compound & space group & method & net spin moment [μB/atom] \\
\hline
Zr5Mn4In & #123 & r2SCAN & 0.00 \\